Simulation summary

1. Ba4SrAu2S7O in Cm, -1.5% biaxial strain in the (100) plane: PET-MAD-S 1.6 (machine-learned potential) (remark: without LO-TO splitting) highest optical phonon frequency at Γ 468 cm⁻¹